DFT results

formula; space group; method; remark; result
cubic NiPtAl₂; Fm3̄m; DFT-HSE06; without LO-TO splitting; highest zone-center phonon frequency 318 cm⁻¹
MgAcGeBr; R-3m; r²SCAN+D3(BJ); -; "lattice constant a 4.553 Å; lattice constant c 40.99 Å; density 5.468 g/cm³; mean distance to the nearest neighbour 2.964 Å"
hexagonal Eu₂PdCuP₂; P6̄m2; DFT-PBEsol; without LO-TO splitting; highest zone-center phonon frequency 336 cm⁻¹
tetragonal GaAsS₄; I4̄; DFT-r2SCAN; -; calculated band gap 2.1 eV
Ti2Ru3Al; P4/mmm; DFT-r2SCAN; -; lowest optical phonon at the zone centre (negative if imaginary) 116.0 cm⁻¹
rhombohedral ScAl₂CNO; R3̄m; DFT-r2SCAN; -; mean electron effective mass 0.93 electron masses
rhombohedral LiYTe₂; R3̄m; DFT-PBEsol; -; "lowest optical phonon at the zone centre (negative if imaginary) 93.92 cm⁻¹; mean electronic relative permittivity 9.145; long-wavelength refractive index (mean over directions) 3.024"
monoclinic AlTaO₄ (aluminum orthotantalate); P2/c; DFT-PBEsol; without LO-TO splitting; highest zone-center phonon frequency 845 cm⁻¹